First-principles data

- Al2CuAgSe4 (I-42m, #121): r2SCAN electronic permittivity 6.61, ionic permittivity 2.11, refractive index 2.57, birefringence 0.070, reflectance below the gap 0.194, electronic polarisability 28.7 Å³ per formula unit
- V2CaO4 (P2_1/c, #14): HSE06 electronic permittivity 4.69, refractive index 2.17, birefringence 0.083, reflectance below the gap 0.136, electronic polarisability 9.76 Å³ per formula unit
- Ca2MnO4 (I4/mmm): HSE06 electronic permittivity 4.92, refractive index 2.22, birefringence 0.039, reflectance below the gap 0.143, electronic polarisability 10.9 Å³ per formula unit
- MgIn2O4 (P4122): r2SCAN electronic permittivity 4.01, ionic permittivity 6.16, refractive index 2.00, birefringence 0.003, reflectance below the gap 0.112, electronic polarisability 10.5 Å³ per formula unit
- V2ZrSe4 (Cm, #8): HSE06 electronic permittivity 9.93, refractive index 3.15, birefringence 0.195, reflectance below the gap 0.269, electronic polarisability 26.4 Å³ per formula unit
- Ba2TbNbO6 (I4/m): HSE06 electronic permittivity 4.23, refractive index 2.06, birefringence 0.013, reflectance below the gap 0.119, electronic polarisability 18.8 Å³ per formula unit
- Ga2SbP (I-42d, #122): r2SCAN electronic permittivity 12.2, ionic permittivity 1.78, refractive index 3.50, birefringence 0.005, reflectance below the gap 0.308, electronic polarisability 18.2 Å³ per formula unit
- AlAuAg2F6 (C2/m, #12): HSE06 electronic permittivity 3.24, refractive index 1.80, birefringence 0.291, reflectance below the gap 0.082, electronic polarisability 13.8 Å³ per formula unit
- CsDy2Cu3S5 (Cmcm): r2SCAN (remark: has imaginary modes) electronic permittivity 7.03, refractive index 2.65, birefringence 0.085, reflectance below the gap 0.204, electronic polarisability 37.1 Å³ per formula unit, highest polar longitudinal frequency 352 cm-1
- zirconium(IV) sulfide (P6_3mc, #186): HSE06 electronic permittivity 7.17, refractive index 2.68, birefringence 0.790, reflectance below the gap 0.208, electronic polarisability 11.1 Å³ per formula unit; vs measured: ZrS2 (P-3m1): electronic permittivity 9.23 (in the basal plane, infrared reflectivity), refractive index 1.74 (along c)
- Sr10O25P6 (P3, #143): HSE06 electronic permittivity 2.70, refractive index 1.64, birefringence 0.001, reflectance below the gap 0.059, electronic polarisability 51.5 Å³ per formula unit
- Rb2Cr2O7 (C2/c): HSE06 electronic permittivity 2.70, refractive index 1.64, birefringence 0.079, reflectance below the gap 0.059, electronic polarisability 16.9 Å³ per formula unit; vs measured: Rb2Cr2O7 (phase not stated): refractive index 1.74 (at 589 nm, middle principal value)
- K2ZnBr4 (P21): HSE06 electronic permittivity 2.76, refractive index 1.66, birefringence 0.007, reflectance below the gap 0.062, electronic polarisability 19.8 Å³ per formula unit
- PtSr2O4 (I4_1/acd, #142): HSE06 electronic permittivity 5.24, refractive index 2.29, birefringence 0.189, reflectance below the gap 0.154, electronic polarisability 13.7 Å³ per formula unit
- TiSrBaO4 (I4mm, #107): HSE06 electronic permittivity 4.32, refractive index 2.08, birefringence 0.028, reflectance below the gap 0.123, electronic polarisability 12.7 Å³ per formula unit
- CsSb2F7 (C2/c, #15): HSE06 electronic permittivity 2.46, refractive index 1.57, birefringence 0.058, reflectance below the gap 0.049, electronic polarisability 14.3 Å³ per formula unit